Computed values

r2SCAN+SOC predicts that Al_{Y}^{0} in Y2Cu3Zn4Al (space group P-4m2) (40-atom cell, from the pure elements) (remark: doubtful: it includes the strain energy of another functional's geometry) has a formation enthalpy of 2.52 eV.
HSE06 predicts that Ag_{i}^{0} in Sr3NiAg (space group P-1) (30-atom cell, from the pure elements) (remark: doubtful: it includes the strain energy of another functional's geometry) has a formation enthalpy of 0.21 eV.